compound	space group	system	theory	remark	result
SrLaSbTe	#160	$\mathrm{Te_{Sb}}$, under the most favorable growth conditions for the defect	r2SCAN+rVV10 with HSE06 band edges	-	defect formation energy at mid-gap -0.38 eV
Ca$_{4}$GaN	#63	-	r2SCAN+rVV10	-	exfoliation energy normalised by in-plane area 58.0 meV/Å^2; exfoliation energy 163 meV/atom; E$_{exf}$ (lower-energy stacking) 62.8 meV/Å^2; density of states D(E$_{F}$) of the free-standing layer 0.51 per eV per atom; monolayer WF 2.79 eV
Ba$_{3}$GeO	#140	(101) surface plane, terminated by half a plane of BaGe, with Ba beneath, from the bulk band edges	r2SCAN+rVV10	-	E$_{vac}$ − E$_{VBM}$ 2.15 eV
MgCo2B2	I4/mmm	(101) surface, ending in Mg over Co	r2SCAN	-	work function Φ 3.67 eV
L12 ThIn$_{3}$	-	(100) surface plane, ThIn-terminated, with 2 In beneath and, on the other side, terminated by 2 In, with ThIn beneath	r2SCAN	-	average surface energy of the two slab faces 1.03 J m-2; half the trace of the mean surface stress tensor (tensile positive) 1.4 N/m
ordered ZnTe$_{0.5}$Se$_{0.5}$	#122	$\mathrm{Se_{Zn}}$	r2SCAN+rVV10 with HSE06 band edges	-	(1−/2−) double acceptor level above the valence band 1.51 eV; (1−/2−) double acceptor level below the conduction band 0.78 eV
Ca$_{2}$Ir$_{3}$O$_{8}$	#166	(01$\bar{1}$2) surface plane, terminated by half a plane of Ir, with O beneath	r2SCAN	-	direction-averaged surface stress (tensile positive) 0.2 N/m
Sc$_{2}$S	#129	(001) surface plane, S-terminated, with Sc beneath	r2SCAN	-	work function Φ 3.57 eV
VRuAs	#216	(110) surface plane, VRuAs-terminated, with VRuAs beneath, from the bulk band edges	HSE06	-	E$_{vac}$ − E$_{VBM}$ 4.53 eV
Y$_{2}$ScN$_{3}$	#164	$\mathrm{H_{i}}$	DD-RSH-CAM	-	(1+/0) donor level above the valence band 0.99 eV; donor ionization energy (1+/0) 0.00 eV
HfO$_{2}$	#29	$\mathrm{Al_{Hf}}$-$\mathrm{Mg_{Hf}}$ complex	PBE0	the host may rearrange around Al_Hf–Mg_Hf(-1)	(1−/3−) transition level above the valence band 2.19 eV
Cu6TaNbSe8	F-43m	W on Nb's site, in the growth that favours it most	r2SCAN with HSE06 band edges	further charges may be stable	energy of formation for net charge +1 with the electron chemical potential at the VBM -0.92 eV; energy of formation for net charge -1 with the electron chemical potential at the VBM 2.81 eV
alpha-quartz SiO$_{2}$	-	$\mathrm{As_{Si}}$-$\mathrm{N_{O}}$ complex	r2SCAN	the host may rearrange around As_Si–N_O(-2)	binding energy (positive means attraction) for $\mathrm{As_{Si}}$ (q = -1) + $\mathrm{N_{O}}$ (q = -1) ⇌ ($\mathrm{As_{Si}}$–$\mathrm{N_{O}}$) (q = -2) -0.46 eV
V0.25Nb1.75O5	C2/c	random alloy	r2SCAN	-	ΔH$_{mix}$ 6.0 meV/atom; regular solution parameter Ω 0.192 eV per shared site; density 5.11 g cm⁻³; excess volume relative to Vegard's law 0.3 %
TiSnO$_{4}$	#8	$\mathrm{Al_{Ti}}$, Wyckoff site 2a, x = 0, y = 0, z = 0	DD-RSH-CAM	-	(1+/0) donor level above the valence band 1.36 eV; donor ionization energy (1+/0) 3.49 eV; acceptor ionization energy (0/1−) 1.63 eV; (0/1−) acceptor level below the conduction band 3.22 eV
ordered Ba$_{0.5}$Sr$_{0.5}$GaSi	#164	(10$\bar{1}$0) surface plane, terminated by half a plane of BaSr, with GaSi beneath	r2SCAN	-	work function Φ 2.40 eV